{"compound": "CdAsP", "space_group": "#33", "system": "temperature: 300", "method": "derived from AMSET without the carriers' screening of phonons (r2SCAN's bands fitted to HSE06's, with spin-orbit coupling), and from the phonons' Boltzmann equation (r2SCAN+rVV10)", "dimensionless figure of merit at 300 K, optimised over hole concentration, using the computed phonon thermal conductivity": 0.12}
{"compound": "CsCuO", "space_group": "#63", "system": "temperature: 300", "method": "derived from AMSET without the carriers' screening of phonons (r2SCAN's bands fitted to HSE06's, with spin-orbit coupling), and from the phonons' Boltzmann equation (r2SCAN+U)", "dimensionless figure of merit at 300 K, optimised over hole concentration, using the computed phonon thermal conductivity": 0.05}
{"compound": "Ag2CdSiTe4", "space_group": "I-42m", "system": "temperature: 300", "method": "derived from AMSET without the carriers' screening of phonons (r2SCAN's bands fitted to HSE06's, with spin-orbit coupling), and from the phonons' Boltzmann equation (r2SCAN+rVV10)", "dimensionless figure of merit at 300 K, optimised over hole concentration, using the computed phonon thermal conductivity": 0.23}
{"compound": "MgSb2", "space_group": "#98", "system": "temperature: 300", "method": "derived from AMSET without the carriers' screening of phonons (r2SCAN's bands fitted to HSE06's, with spin-orbit coupling), and from the phonons' Boltzmann equation (r2SCAN+rVV10)", "dimensionless figure of merit at 300 K, optimised over hole concentration, using the computed phonon thermal conductivity": 0.26}